DFT-r2SCAN gives substitution of Si by W at the coherent interface formed by C54 TiSi2(001) and the O-terminated (0001) surface of α-quartz SiO2 (on Si site 1.3 Å from the interface plane, solute coverage 1 atom/0.59 nm², coincidence of 1:1 surface cells, twist angle 0.1°, in-plane strain in SiO2 of -2.9% and -3.4%, axes ordered a < b < c) (remark: not checked against measurements; an idealized interface, with no sites tried inside the SiO2; may not be fully relaxed) an E_seg vs. substitutional solute in bulk TiSi2 (E_seg < 0: segregation favored) of -1.33 eV. DFT-r2SCAN gives Mn_Si at the (101) twin boundary in C54 TiSi2 (Si-site substitution at a distance of 2.0 Å from the boundary plane, 0.80 nm² per solute atom, lattice parameters ordered a < b < c) (remark: not checked against measurements) an E_seg vs. substitutional solute in bulk TiSi2 (E_seg < 0: segregation favored) of -0.56 eV. DFT-r2SCAN predicts that B replacing Si at the N-terminated wurtzite AlN(000-1)/C54 TiSi2(001) coincidence interface (on Si site 0.8 Å from the interface plane, solute coverage 1 atom/0.79 nm², coincidence of 4:9 surface cells, twist angle 0.1°, in-plane strain in AlN of 2.5% and 1.9%, axes ordered a < b < c) (remark: not checked against measurements; an idealized interface, with no sites tried inside the AlN; a lower, rearranged form isn't counted) has an E_seg vs. substitutional solute in bulk TiSi2 (E_seg < 0: segregation favored) of -0.99 eV. r²SCAN+rVV10 predicts that Co-for-Ti substitutional defect at the coincidence heterointerface between C54 TiSi2(001) and two stacked graphene sheets (one solute atom per 0.59 nm² of interface, 1:4 surface-cell coincidence, in-plane rotation of 0.1°, in-plane strains of -2.8% and -3.4% in the graphene, a the shortest and c the longest lattice vector) (remark: not checked against measurements; an idealized interface, with no sites tried inside the graphene) has an energy change on moving the solute from a substitutional site in bulk TiSi2 to the most stable segregation site of -1.19 eV. RPBE gives P-for-Ti substitutional defect at the coincidence heterointerface between C54 TiSi2(001) and Ta-terminated WC-type TaN(0001) (solute coverage of one atom per 1.38 nm², surface unit cells matched 7:19, relative rotation 4.2°, -1.2% and -1.8% strain on TaN, a < b < c setting) (remark: not checked against measurements; an idealized interface, with no sites tried inside the TaN) an energy change on moving the solute from a substitutional site in bulk TiSi2 to the most stable segregation site of -3.16 eV.